- K2NiF4-type Ca2SiO4 [#139], [110] axis strained by +2.4%, remaining dimensions unchanged: MACE-MPA-0+D3(BJ) (machine-learned potential) strain-induced change in total energy 6.263 meV atom⁻¹, stress along the uniaxial loading direction (positive for tension) 7.536 GPa
- rock-salt CsF, -0.8% [001] uniaxial strain: rSCAN strain-induced change in total energy 1.567 meV atom⁻¹, stress along the uniaxial loading direction (positive for tension) -0.398 GPa
- zinc-blende BAs, +0.8% [110] uniaxial strain: LDA strain-induced change in total energy 0.794 meV atom⁻¹, stress along the uniaxial loading direction (positive for tension) 2.494 GPa
- 3R-CuLaO2, +1% [11-20] uniaxial strain: MS1 strain-induced change in total energy 0.635 meV atom⁻¹, stress along the uniaxial loading direction (positive for tension) 1.199 GPa
- TiGeO4 [#119], -2.4% equibiaxial strain in (110): rigid-ion Morse (force field) strain-induced change in total energy 14.41 meV atom⁻¹, average of the two in-plane principal stresses (tension taken as positive) -9.146 GPa
- Ta [#229], +1% [001] uniaxial strain: PET-OMat-S (machine-learned potential) strain-induced change in total energy 0.441 meV atom⁻¹, stress along the uniaxial loading direction (positive for tension) 0.811 GPa
- GaPtZr [#194], -0.75% [11-20] uniaxial strain: PET-MAD-S 1.6 (machine-learned potential) strain-induced change in total energy 0.516 meV atom⁻¹, stress along the uniaxial loading direction (positive for tension) -1.278 GPa
- gray Se, +1.6% equibiaxial strain in (11-20): MACE-MPA-0+D3(BJ) (machine-learned potential) strain-induced change in total energy 1.610 meV atom⁻¹, average of the two in-plane principal stresses (tension taken as positive) 0.555 GPa
- AcAgPH [#129], +2.4% [100]/[001] shear strain: r²SCAN strain-induced change in total energy 1.874 meV atom⁻¹, shear stress component 1.309 GPa
- ordered ZnSe0.8Te0.2 [#119], +1% equibiaxial strain in (100): PET-OMAD-S+D3(BJ) (machine-learned potential) strain-induced change in total energy 1.631 meV atom⁻¹, average of the two in-plane principal stresses (tension taken as positive) 1.149 GPa
- AgAl3As2Te2 [P-4m2], +0.8% biaxial strain in the (100) plane: PET-OMAD-S (machine-learned potential) strain-induced change in total energy 1.081 meV atom⁻¹, average of the two in-plane principal stresses (tension taken as positive) 0.823 GPa
- Sn4Ge7Si [#156], -2% equibiaxial strain in (0001): PBEsol (remark: doubtful) strain-induced change in total energy 8.679 meV atom⁻¹
- Ga6In2Se7S [#156], +1% equibiaxial strain in (0001): PET-MAD-S 1.6+D3(BJ) (machine-learned potential) strain-induced change in total energy 1.724 meV atom⁻¹, average of the two in-plane principal stresses (tension taken as positive) 1.075 GPa
- HgMg4S2Se3 [#160], +3.6% [11-20]/[0001] shear strain: r²SCAN strain-induced change in total energy 1.579 meV atom⁻¹, shear stress component 0.554 GPa
- AuCsF6 [#166], -0.5% equibiaxial strain in (0001): PBEsol+D3(BJ) strain-induced change in total energy 0.496 meV atom⁻¹, average of the two in-plane principal stresses (tension taken as positive) -0.241 GPa
- 27R-SiC [R3m], -1% uniaxial strain along [0001]: PET-OMat-S (machine-learned potential) strain-induced change in total energy 1.767 meV atom⁻¹, stress along the uniaxial loading direction (positive for tension) -5.397 GPa
- β-MoSi2 [#180], +1.8% [1-100]/[0001] shear strain: AM05 strain-induced change in total energy 2.018 meV atom⁻¹, shear stress component 2.726 GPa
- rock-salt MgSe, +5.4% [110]/[001] shear strain: r²SCAN strain-induced change in total energy 9.068 meV atom⁻¹, shear stress component 2.647 GPa
- CaF2 [#225], -1% [110] uniaxial strain: PBEsol strain-induced change in total energy 0.408 meV atom⁻¹, stress along the uniaxial loading direction (positive for tension) -0.987 GPa
- Zn2K3RbAs2H2 [#6], -3.6% [001] uniaxial strain: r²SCAN strain-induced change in total energy 2.444 meV atom⁻¹, stress along the uniaxial loading direction (positive for tension) -0.812 GPa
- Au [Fm-3m], +1.5% uniaxial strain along [001]: r²SCAN (remark: doubtful: the k-mesh, or the interpolation on it, may be too coarse) strain-induced change in total energy -0.240 meV atom⁻¹, stress along the uniaxial loading direction (positive for tension) 0.203 GPa
- AlGa3AsSb3 [#25], -2.4% equibiaxial strain in (100): SevenNet-0 (machine-learned potential) strain-induced change in total energy 8.048 meV atom⁻¹, average of the two in-plane principal stresses (tension taken as positive) -1.897 GPa
- ZnBeGe2As4 [#82], +2.25% [100]/[001] shear strain: PBEsol strain-induced change in total energy 1.929 meV atom⁻¹, shear stress component 1.312 GPa
- post-perovskite SnCaO3, -2% [100] uniaxial strain: rigid-ion Morse (force field) strain-induced change in total energy 4.859 meV atom⁻¹, stress along the uniaxial loading direction (positive for tension) -6.447 GPa